Simulation summary

According to DFT-LDA, ordered Ge0.625Si0.375 (space group P3m1) (biaxially strained by +1.5% in the (0001) plane, cell otherwise fixed) has a lowest optical phonon at the zone centre (negative if imaginary) of 56.13 cm⁻¹.
According to SevenNet-0 (machine-learned potential), rubidium cadmium fluoride (space group Pm-3m) has a lowest optical phonon at the zone centre (negative if imaginary) of 55.99 cm⁻¹.
At the GGA-PBEsol level, a freestanding sheet of indium monosulfide (+0.75% in-plane biaxial strain) shows a lowest optical phonon at the zone centre (negative if imaginary) of 45.24 cm⁻¹.
According to PW91, B1 sodium bromide (biaxially strained by +4.5% in the (001) plane, cell otherwise fixed) has a lowest optical phonon at the zone centre (negative if imaginary) of 80.44 cm⁻¹.
At the PET-OMat-S (machine-learned potential) level, Pd2HgAg (space group C2/m) shows a lowest optical phonon at the zone centre (negative if imaginary) of 83.50 cm⁻¹.
According to r²SCAN, B3PAs2 (space group Imm2) (+2.4% equibiaxial strain in (100)) has a lowest optical phonon at the zone centre (negative if imaginary) of 189.1 cm⁻¹.
At the r²SCAN level, hexagonal close-packed nickel (-2.4% equibiaxial strain in (11-20)) shows a lowest optical phonon at the zone centre (negative if imaginary) of 111.6 cm⁻¹.
At the MACE-MPA-0 (machine-learned potential) level, Hg2Nb2O7 (space group Fd-3m) (+1% equibiaxial strain in (001)) shows a lowest optical phonon at the zone centre (negative if imaginary) of -150.8 cm⁻¹.
At the DFT-LDA level, zinc-blende gallium arsenide (space group F-43m) (-0.75% equibiaxial strain in (110)) shows a lowest optical phonon at the zone centre (negative if imaginary) of 274.2 cm⁻¹.
At the MACE-MPA-0+D3(BJ) (machine-learned potential) level, HgZnSe2 (space group P3m1) shows a lowest optical phonon at the zone centre (negative if imaginary) of 11.06 cm⁻¹.
According to r²SCAN, LiPtIn2 (space group Fm-3m) has a lowest optical phonon at the zone centre (negative if imaginary) of 110.2 cm⁻¹.
According to PET-OMat-S (machine-learned potential), w-indium nitride has a lowest optical phonon at the zone centre (negative if imaginary) of 87.31 cm⁻¹.
At the PBE+D3(BJ) level, trigonal tellurium (space group P3221) (uniaxial strain ∥ [11-20]: +0.8%) shows a lowest optical phonon at the zone centre (negative if imaginary) of 80.59 cm⁻¹.
According to GGA-PBE, ZrCoP (space group F-43m) has a lowest optical phonon at the zone centre (negative if imaginary) of 254.6 cm⁻¹.
At the GFN1-xTB (tight binding) level, boron nitride (space group P-6m2) (applied [1-100]–[0001] shear of +1.5%) (remark: doubtful: differences from other cells or methods may come from unequal k-meshes, smearings or other settings) shows a lowest optical phonon at the zone centre (negative if imaginary) of 11.73 cm⁻¹.
According to PET-OMat-S (machine-learned potential), palladium metaarsenate (space group P-31m) has a lowest optical phonon at the zone centre (negative if imaginary) of 143.2 cm⁻¹.
According to SCAN, wurtzite BP (space group P63mc) (-1% biaxial strain in the (0001) plane) has a lowest optical phonon at the zone centre (negative if imaginary) of 248.5 cm⁻¹.
At the GGA-PBEsol level, zinc-blende silicon carbide (+1.5% equibiaxial strain in (001)) shows a lowest optical phonon at the zone centre (negative if imaginary) of 766.4 cm⁻¹, a mean electronic relative permittivity of 7.132, a long-wavelength refractive index (mean over directions) of 2.671 and a birefringence (extraordinary less ordinary index) of -0.021. Experiment gives unstrained SiC (3C, F-43m) an electronic permittivity of 6.5. Experiment gives unstrained SiC (cubic, F-43m) a refractive index of 2.65 (at 589 nm). Experiment gives unstrained SiC (phase not stated) a size of the birefringence of 0.043 (single crystal, at 589 nm).
According to PET-OMat-S (machine-learned potential), InGaAsP (space group Pmm2) has a lowest optical phonon at the zone centre (negative if imaginary) of 68.69 cm⁻¹.
At the SevenNet-0 (machine-learned potential) level, TiTaAl4 (space group Imma) shows a lowest optical phonon at the zone centre (negative if imaginary) of 61.21 cm⁻¹.
At the GGA-PBEsol level, TiO2 (space group P3221) shows a lowest optical phonon at the zone centre (negative if imaginary) of 11.61 cm⁻¹, a mean electronic relative permittivity of 3.664, a long-wavelength refractive index (mean over directions) of 1.914 and a birefringence (extraordinary less ordinary index) of 0.036. In experiments on TiO2 (phase not stated), the refractive index is 2.58. In experiments on TiO2 (rutile, P42/mnm), the electronic permittivity is 7 and the size of the birefringence is 0.287 (at 589 nm).
According to GFN1-xTB (tight binding), a sheet of B2PN has a lowest optical phonon at the zone centre (negative if imaginary) of -162.2 cm⁻¹.
According to GGA-PBE, HfO2 (space group I41/amd) (on the lattice of TiO2) has a lowest optical phonon at the zone centre (negative if imaginary) of -150.3 cm⁻¹ and a mean electronic relative permittivity of 4.176. Experimentally, unstrained HfO2 (phase not stated) has an electronic permittivity of 4 (from refractive index squared).
According to r²SCAN, fluoroperovskite TlCaF3 (using the CsCaF3 cell parameters) has a lowest optical phonon at the zone centre (negative if imaginary) of -57.18 cm⁻¹.